Calculated properties

| compound | space group | case | functional | remark | result |
|---|---|---|---|---|---|
| regular Si-Si bond near the SiO<sub>2</sub>/strained-Si<sub>0.75</sub>Ge<sub>0.25</sub>(001) interface (lattice-matched in plane to Si) | - | 1.5 Å into the Si0.75Ge0.25 from interface 1, total charge 0, reaction: Si-Si + H2O → Si-OH + H-Si | HSE06 + transition-state theory with a kT/h prefactor | one path at one site in one model; a route with other bond changes is lower; more than one step, with one saddle converged; HSE06 and r2SCAN have different tops; not checked against measurements | common logarithm of the forward rate coefficient in s⁻¹, with zero-point correction, at 125 °C -21.5; common logarithm of the forward rate coefficient in s⁻¹, with zero-point correction, at 400 °C -7.2; log10 of the backward rate constant in s⁻¹, including ZPE correction, at 125 °C -21.9; log10 of the backward rate constant in s⁻¹, including ZPE correction, at 400 °C -7.4 |
| GaN(10-10) + 8.1 F/nm² (adsorbed on the bare surface) | - | reaction 1/2 F2(g) → F(surface), 0.99 nm² slab cell | RPBE//r2SCAN+rVV10 | not checked against measurements; a rebuilt layer, which a real surface needn't reach | mean energy of reaction for building up this coverage from zero -3.21 eV; incremental reaction energy, averaged from 6.1 per nm² up to this coverage -3.64 eV |
| SiHCl<sub>3</sub>* → SiCl<sub>3</sub>* + H* step on PtSi(011) with Si termination, axes b < a < c, and 17.7 Pt per nm² preadsorbed | - | slab cell with a surface area of 1.58 nm² | r2SCAN+rVV10//rev-vdW-DF2 | the same calculation in rev-vdW-DF2 missed its lab check on clean surfaces' barriers; the clean surface was searched harder than the layer; the saddle is mainly another motion than the bond's breaking; it binds differently on the clean surface | transition-state destabilisation relative to the clean surface, both energies referenced to the gas (positive = less stable) -0.68 eV |
| alpha-aluminum(III) oxide | - | Si<sub>Al</sub>-C<sub>Al</sub>, charge -1, spin 1/2, about C1 symmetry, nucleus: O with 1 C at 1.43 Å and 3 Al at 1.92 to 2.07 Å, 1.43 Å from the atom with the most spin | HSE06 | - | p-orbital spin population in the atom's PAW sphere 0.032 electrons |
| AlH(CH<sub>3</sub>)<sub>2</sub> + HBr → AlH(CH<sub>3</sub>)Br + CH<sub>4</sub> (gas-phase protonolysis) | - | - | ωB97X-D3(BJ) | - | r(Al–Br) for the bond formed in the first product 2.26 Å; Mayer bond order of the new Al-Br bond in the first product 1.15; Hirshfeld charge q(Al) in the first product 0.52 e; d(H–C) of the new bond in the second product 1.10 Å; Mayer bond order of the new H-C bond in the second product 1.00 |
| In_6 adsorbed on pristine β-Mo<sub>2</sub>N(001) | - | unreacted with the surface | RPBE | the same calculation in r2SCAN+rVV10 missed its lab check; a larger cell may hold a lower, longer shape | energy change on going from the flat-lying to the heaped or upright form 0.33 eV |
| amorphous indium gallium oxide with an atomic In:Ga ratio of 1:2 | - | O atom (neighbours Ga at 1.90 Å (which has 4 O), Ga at 2.02 Å (5 O), In at 2.04 Å (4 O); 3.97 Å from the defect) at an O vacancy (charge +2; the missing O was bonded to 3 Ga; nearest metals Ga at 2.1 Å, Ga at 2.4 Å, Ga at 2.5 Å, In at 3.2 Å and Ga at 3.3 Å) | r2SCAN with half a core hole | such values missed their lab check; a learned potential made the glass | defect-induced shift of the same atom's O K-edge onset -0.37 eV; O K-edge XAS centroid shift vs. the same atom in the defect-free structure -0.19 eV |
| monoclinic ZrO2 | P21/c | F on O's site next to F on O's site, charge +1, spin 1/2, on the O site with 3 Zr at a mean 2.09 Å and the O site with 3 Zr at a mean 2.09 Å, about C1 symmetry, nucleus: Zr with 5 O at 2.11 to 2.20 Å and 2 F at 2.21 Å, with the most spin | DD-PBE0 on HSE06 geometries | not checked against measurements | ⁹¹Zr nuclear quadrupole coupling constant (NQCC) -36.8 MHz |
| molybdenum | #229 | ordered alloy with silicon at a site fraction x = 1/16 on the molybdenum sublattice, Mo<sub>15</sub>Si cell in Pm-3m, no net charge, uniaxial-stress tension in [100], other stress components zero | RPBE | - | true stress at 1% tensile strain 3.06 GPa; true stress at 2.5% tensile strain 7.29 GPa; true stress at 5% tensile strain 13.5 GPa; true stress at 7.5% tensile strain 18.1 GPa; true stress at 10% tensile strain 21.5 GPa; true stress at 11.2% tensile strain 22.4 GPa |
| rutile GeO2 | P42/mnm | Cu on Ge's site, charge -2, spin 1/2, about C2h symmetry, nucleus: O with 2 Ge at 1.80 to 1.81 Å and 1 Cu at 2.00 Å, 2.0 Å from the atom with the most spin, mean of 2 alike | r2SCAN on HSE06 geometries | - | Voronoi spin population of the atom 0.042 electrons |
| solid Fe(C5H4Cl)(C5H5) (C5H4Cl has SMILES Clc1cc[cH-]c1) | - | ordered model of a disordered molecular solid, P21/c symmetry, primitive-cell Z = 8 | r2SCAN-D4//rev-vdW-DF2 | the same calculation in rev-vdW-DF2 missed its lab check on differences between like compounds | ΔE<sub>sub</sub> (static, no vibrations) 77.0 kJ mol⁻¹; subl. enthalpy (298 K, ΔE<sub>static</sub> − 2RT approximation) 72.0 kJ mol⁻¹; change in D4 dispersion energy on sublimation (static, gas minus crystal) 48.7 kJ mol⁻¹ |
| MoCl5 adsorbed on fluorinated β-Ga2O3(010), with 2.9 terminal F and 8.7 bridging F per nm² | - | coverage 0.73 per nm², reacted: split into MoFCl4 (with F from the surface, on F and Ga) and Cl (on Ga), 1 Mo-Cl bond opened | ωB97M-V//r2SCAN+rVV10 | not checked against measurements; the surface is metastable, as it has a lower form; other products may be lower | ΔE<sub>ads</sub>, reactive, from the gas phase (exothermic < 0) -2.15 eV |
| 4H-SiC | P63mc | Mg on Si's site next to Sc on Si's site, 4H polytype, charge +1, spin 2, on the hexagonal site of Si and the quasi-cubic site of Si, about Cs symmetry | HSE06 | such values missed their lab check; the ground state is unsure; not corrected for spin contamination; values under 150 MHz may be the supercell's | spin-spin contribution to the zero-field splitting D -402 MHz; magnitude of the zero-field splitting parameter E (spin-spin contribution only) 73 MHz |
| the reaction SiH2Cl2* → SiHCl2* + H* on Si-terminated Mo3Si(110) precovered with 3.0 CO per nm² | - | 1.35 nm² cell | optB88-vdW//rev-vdW-DF2 | the same calculation in rev-vdW-DF2 missed its lab check on clean surfaces' barriers; an adsorbed state may be short-lived; it may split as it lands; the top lies below the separated reactants or products | barrier height from the adsorbed reactant to the transition state 0.12 eV |
| ruthenium monoaluminide | #221 | Cr diffusing by the vacancy mechanism, Al-site substitutional–vacancy pair, vacancy also on the Al site | PBEsol on r2SCAN geometries | not checked against measurements; the vacancy wasn't relaxed in its final electronic state; in the lowest pair an atom of Ru has filled the Al vacancy and left its own site empty | solute–vacancy binding enthalpy at 0 K (positive when the pair is bound) 0.02 eV |
| a-InGaZnO<sub>4</sub> (cooling rate 3 K/ps) | - | O atom (neighbours Ga at 1.93 Å (which has 5 O), Ga at 1.99 Å (5 O), In at 2.26 Å (6 O), In at 2.27 Å (6 O); 1.67 Å from the defect) at an O vacancy (charge +2; the missing O was bonded to 3 Ga; nearest metals Ga at 1.6 Å, Ga at 2.1 Å, Ga at 2.7 Å, Ga at 2.7 Å and In at 3.2 Å), 1 eV smearing, energy calibration from the experimental ZnO peak position | r2SCAN with a full core hole | not checked against measurements; a learned potential made the glass; includes a lasting rearrangement of the glass | oxygen K-edge photoabsorption cross section at peak 1 of 2 1.31 Mb; O K-edge XAS peak cross-section (peak 2 of 2) 0.87 Mb |
| single molybdenum adatom on titanium (0001) subjected to 3% in-plane biaxial compression | - | - | RPBE | not checked against measurements; probably depends on the cell's size; functionals disagree on its spin; the clean slab's structure differs between functionals | hopping barrier along the easiest diffusion direction 0.158 eV |
| Si–O bond cleavage in the low-k organosilicate cluster model Si(CH<sub>3</sub>)(OH)<sub>2</sub>–OSi(OH)<sub>3</sub> by two HF molecules in aqueous solution | - | 3 additional explicit water molecules, 1 M preassociated etchant, associative pathway | ωB97M-V/SMD//B3LYP-D4 | this method missed its lab check | electronic energy ΔE of the prereaction complex referenced to the free reactants -58.8 kJ mol⁻¹; relative electronic energy of TS1 (Si–F bond forming, separated reactants = 0) -6.2 kJ mol⁻¹; relative electronic energy of the adduct intermediate (separated reactants set to zero) -21.2 kJ mol⁻¹; electronic energy of TS2 (Si–O bond cleavage and 2 H transfers) relative to separated reactants -20.4 kJ mol⁻¹; electronic energy ΔE of the product complex referenced to the free reactants -67.2 kJ mol⁻¹ |
| amorphous In-Ga-Zn oxide (In:Ga:Zn = 1:3:6) | - | O atom (bonded to 1 Ga and 2 Zn; 3.78 Å from the defect) at interstitial H (charge +1; as a hydroxyl; nearest metals Zn at 2.5 Å, Ga at 2.7 Å, In at 2.8 Å, Zn at 3.0 Å and Zn at 3.1 Å) | r2SCAN | such values missed their lab check; a learned potential made the glass | ¹⁷O quadrupolar coupling constant C_Q 5.03 MHz; quadrupolar asymmetry parameter η<sub>Q</sub> 0.20 |
| an O vacancy with added N near the interface of monoclinic HfO2(001) on amorphous SiO2 | - | 1.5 Å into the monoclinic HfO2 from interface 1 | HSE06 | one site in one model; this method missed its lab check | Fermi-contact term A<sub>iso</sub> for N-14, atom of highest spin density, q = 0 18.3 MHz |
| baddeleyite-type hafnium(IV) oxide | - | Sn<sub>Hf</sub>-S<sub>O</sub>, charge +1, spin 1/2, on the O site with 3 Hf at a mean 2.08 Å, about C1 symmetry, nucleus: O with 2 Hf at 2.08 to 2.09 Å, 1 Sn at 2.22 Å and 1 S at 2.37 Å, 2.37 Å from the atom with the most spin | HSE06 | this charge is never the stable one | p-orbital spin population in the atom's PAW sphere 0.306 electrons |
| amorphous SiO2 of ordinary density, built by bond switching | - | reaction Si-O + HCl → Si-Cl + H-O of one molecule with one Si-O bond, at one 1.64 Å bond picked for a low transition state, with the attacked Si bonded to 4 O, and the leaving O to 2 Si at an angle of 113° to the bond | r2SCAN+rVV10 | barely checked against measurements; the glass is a bond-switching model; probably about 0.2 eV too low, to judge by coupled cluster on molecules | reaction barrier measured from the free molecule and the empty glass 0.70 eV; energy barrier relative to the most stable pre-reaction complex at the bond 1.02 eV |
| reaction in which HF, acting with the H<sub>3</sub>O⁺ cation, splits the Sn–O bond of Sn(OH)<sub>3</sub>–OSi(OH)<sub>3</sub> (a cluster model of tin silicate) in water | - | route starting with metal binding of the new group, in 1 M pre-associated etchant with 3 extra explicit solvent waters | r2SCAN-D4/SMD//B3LYP-D4 | this method missed its lab check; the metal has fewer neighbors than in many solids, so may react far more easily than its film; the metal may hold too few waters; ωB97M-V's barriers on metals are below measured ones; forms with a further bridge, which can be much lower, were left out | activation free energy at 25 °C (largest rise from the reactants or any earlier minimum) 63.3 kJ mol⁻¹; log₁₀(k<sub>TST</sub>/s⁻¹) per bond (25 °C, [preassociated etchant] = 1 M) 1.7 |
| amorphous LaAlO<sub>3</sub> network | - | reaction Al-O + H2 → Al-H + H-O of one molecule with one Al-O bond, lowest identified by screening such bonds | rev-vdW-DF2 on r2SCAN+rVV10 geometries | the same calculation in r2SCAN+rVV10 missed its lab check on reaction energies; a learned potential made the glass; the search is unsure in glasses with a metal; the attacked bond doesn't fully break | energy of the product minus that of the free molecule plus the empty glass 0.03 eV |